Calculated properties

chlorinated monoclinic-phase HfO2(-111), 2.3 nm⁻² terminal Cl plus 6.9 nm⁻² bridging Cl, recoil ejection of O from the surface, single trajectory, O bonded to 4 Hf atoms of the slab and 3.14 Å lower than the highest atom, given 13.65 eV of kinetic energy along the outward normal, 1.31 nm² supercell, T = 0 K by r²SCAN molecular dynamics => rise of the O (at 4.25 fs) 0.54 Å, rise of the O (at 8.78 fs) 1.07 Å, rise of the O (at 13.02 fs) 1.52 Å, rise of the O (at 19.13 fs) 2.05 Å, rise of the O (at 26.32 fs) 2.58 Å, rise of the O (at 32.56 fs) 3.02 Å
surface obtained by adding 8.7 O atoms per nm² to bare Ru(10-10), recoil ejection of O from the surface, outermost surface O, 3-fold coordinated to Ru, one run after a 6.022 eV kick straight out along the normal, lateral cell area 0.92 nm², 0 K by r²SCAN molecular dynamics => rise of the O (at 6.59 fs) 0.53 Å, rise of the O (at 14.89 fs) 1.06 Å, rise of the O (at 25.74 fs) 1.56 Å, rise of the O (at 39.44 fs) 2.02 Å, rise of the O (at 61.82 fs) 2.56 Å
rearranged form of fluorinated β-Ga2O3(010), with terminal F and bridging F, recoil ejection of O from the surface, single trajectory, O bonded to 3 Ga atoms of the slab and 1.75 Å lower than the highest atom, given 9.664 eV of kinetic energy along the outward normal, 1.37 nm² supercell, T = 0 K by r²SCAN molecular dynamics => rise of the O (at 5.08 fs) 0.54 Å, rise of the O (at 10.68 fs) 1.07 Å, rise of the O (at 16.34 fs) 1.51 Å, rise of the O (at 25.75 fs) 2.03 Å, rise of the O (at 38.05 fs) 2.54 Å, rise of the O (at 53.85 fs) 3.04 Å